Computed values

DFT-r2SCAN run on amorphous mixed oxide of indium, gallium and zinc in the atomic proportions 1:4:1, O atom (bonded to 2 In and 1 Ga; 3.74 Å from the defect) at an O vacancy (charge +2; the missing O was bonded to 1 In and 2 Ga; nearest metals Ga at 2.1 Å, In at 2.1 Å, Ga at 2.6 Å, Ga at 3.0 Å and In at 3.5 Å) (remark: not checked against measurements; a learned potential made the glass; without the cell's charged background, about 0.2 eV higher per unit of positive charge; with the core hole its sign may differ) finished: initial-state O 1s binding-energy shift (relative to its element's mean in the defect-free film) = 0.44 eV, initial-state O 1s binding-energy shift (relative to the same atom without the defect) = 0.42 eV
rev-vdW-DF2 run on the reaction Al(CH3CH(CH2)CH3)3* → Al(CH3CH(CH2)CH3)2* + CH3CH(CH2)CH3* on Al-terminated θ-CuAl2(001) precovered with 5.5 I per nm², 1.83 nm² cell (remark: this method missed its lab check on clean surfaces' barriers; the surface itself rearranges; the layer rearranges into a higher form than its reference, and a lower one may exist; the search may have missed a lower arrangement of the layer; only an estimate, as no saddle converged) finished: energy of the transition state relative to the gas-phase reactant = -0.01 eV
r2SCAN on HSE06 geometries run on low quartz (SiO2), point defect Cd_Si, charge +1, spin 3/2, about C1 symmetry, nucleus: O with 2 Si at 1.61 to 1.63 Å, 5.04 Å from the atom with the most spin (remark: a lower, rearranged state exists; in a test radical the isotropic part was over 25% off the all-electron value) finished: isotropic ¹⁷O hyperfine coupling a = -4.46 MHz, axial ¹⁷O hyperfine coupling b (A∥ = a + 2b) = -7.31 MHz
ωB97M-V/SMD//B3LYP-D4 run on cleavage of the Sn–O bond by aqueous HF2⁻ in the SnF3-OSn(OH)3 cluster model of SnO2, 3 extra explicit H2O, [etchant] = 1 M, incoming ligand coordinates to the metal first (remark: this method missed its lab check; includes the metal's uptake of water; the metal may hold too few waters; forms with a further bridge, which can be much lower, were left out) finished: electronic energy of the reactant complex relative to the separated reactants = -249.5 kJ/mol, electronic energy of the first transition state relative to the separated reactants (Sn-F forms and H transfer) = -196.5 kJ/mol, electronic energy of the first intermediate relative to the separated reactants (with the bond whole and a new group other than water on the metal) = -290.5 kJ/mol, electronic energy of the second transition state relative to the separated reactants (Sn-F forms, Sn-O breaks and H transfer) = -229.2 kJ/mol, electronic energy of the second intermediate relative to the separated reactants (with the bond whole and a new group other than water on the metal) = -318.1 kJ/mol, electronic energy of the third transition state relative to the separated reactants (Sn-O breaks) = -233.8 kJ/mol
r2SCAN ΔSCF on r2SCAN+rVV10 geometries run on hydroxylated anatase TiO2(001), with 4.7 terminal OH per nm², surface O atom (bonded to Ti; accepting an H bond from O; 0.4 Å below the adsorbate-free surface's top heavy atom) beside reacted Ti(NMe2)4 (turned into C8H25N4Ti (with H from the slab, on O)), coverage 0.78 per nm² (remark: its lab check passed, but had no case like this; the real surface's full reconstruction is left out; other products may be lower) finished: core-level O 1s binding energy (from the vacuum level of the adsorbate-free surface, calibrated to one measured line) = 535.03 eV, core-level O 1s binding-energy shift (relative to the substrate's own line) = -0.62 eV, initial-state part of the O 1s shift (relative to the substrate's own line) = -0.92 eV, final-state (screening) part of the O 1s shift (relative to the substrate's own line) = 0.30 eV
DFT-HSE06 run on α-Al2O3, V_Al–C_Al complex, charge +1, spin 3/2, about C1 symmetry, nucleus: C with 3 O at 1.28 to 1.29 Å, part of the defect, 6.88 Å from the atom with the most spin (remark: a state with opposed spins is lower; the ground state is unsure) finished: principal ¹³C hyperfine value (smallest in size) = -0.11 MHz, principal ¹³C hyperfine value (middle in size) = -0.44 MHz, principal ¹³C hyperfine value (largest in size) = 0.58 MHz, core-polarization part of the isotropic ¹³C hyperfine coupling = 0.00 MHz
HSE06 on r2SCAN geometries run on amorphous mixed oxide of indium, gallium and zinc in the atomic proportions 1:3:2, O atom (bonded to 2 In and 1 Ga; 3.21 Å from the defect) at interstitial H (charge +1; as a hydroxyl; nearest metals Ga at 2.5 Å, Ga at 2.5 Å, Ga at 3.3 Å, Zn at 3.4 Å and Ga at 3.5 Å) (remark: such values missed their lab check; a learned potential made the glass) finished: quadrupole coupling C_Q of ¹⁷O = 5.95 MHz
r2SCAN+rVV10 run on GaN(10-10), with one F on each top Ga and one H on each top N, C atom (in C3H9Si; bonded to 3 H and Si; one of 3 alike) of reacted SiMe3Cl (split into C3H9FSi (with F from the slab, with no bond to the surface) and Cl (on Ga)), 1.01 nm⁻² coverage (remark: other products may be lower) finished: bond length C-H = 1.09 Å, bond length C-Si = 1.85 Å, height above the adsorbate-free surface's top heavy atom = 3.1 Å
RPBE + harmonic transition-state theory on rescaled rev-vdW-DF2 geometries and vibrations run on outward diffusion of O at the Si/Ti-terminated TiSi(210) surface, axes b < c < a, 1.0 O atoms/nm², from its most stable site up to 2.15 Å deep to that on the surface (remark: not checked against measurements; a host atom moved far off its site) finished: log10 of the rate constant in s⁻¹ (200 °C) = 7.8, log10 of the rate constant in s⁻¹ (300 °C) = 8.6, log10 of the rate constant in s⁻¹ (400 °C) = 9.3
harmonic transition-state theory on RPBE//rev-vdW-DF2 run on reaction H2* + Cl* → HCl* + H* on Si-terminated Mo3Si(110) precovered with 8.9 Cl per nm², surface cell area 1.35 nm² (remark: the layer rearranges into a higher form than its reference, and a lower one may exist; the barrier may be too low, as DFT didn't follow the whole path) finished: log10 of the forward rate constant in s⁻¹ (200 °C, per site at unit coverages) = -2.9, log10 of the forward rate constant in s⁻¹ (300 °C, per site at unit coverages) = -0.8, log10 of the forward rate constant in s⁻¹ (400 °C, per site at unit coverages) = 0.7, log10 of the backward rate constant in s⁻¹ (300 °C, per site at unit coverages) = -8.5
DFT-HSE06 run on 4H-SiC [P63mc], Si_C–Mg_Si complex, ground-state structure at each charge state q (remark: not checked against measurements) finished: lowest principal value of the elastic dipole (positive if it expands the crystal) (charge -1, Fermi level at the valence band top) = 17.3 eV, middle principal value of the elastic dipole (positive if it expands the crystal) (charge -1, Fermi level at the valence band top) = 35.1 eV, highest principal value of the elastic dipole (positive if it expands the crystal) (charge -1, Fermi level at the valence band top) = 35.1 eV
ωB97M-V/SMD//B3LYP-D4 run on TS1 of aqueous Si-Si oxidation by HO2⁻ in the Si cluster model Si(OH)3-Si(SiH3)3, 3 further explicit waters, etchant at 1 mol/L, multistep oxidation; at this point: Si-O forms and H transfer finished: Si-Si Wiberg bond order (bond to the leaving group) = 0.83, intrinsic atomic orbital charge on the central Si = 1.58 e, intrinsic atomic orbital charge on the leaving Si = -0.27 e, Si-O Wiberg bond order (forming bond) = 0.19